At the HSE06 level, CaLu3Se4 (Cmmm, No. 65) shows a N(E) within ~0.2 eV of E_F of 0.354 states/eV per atom.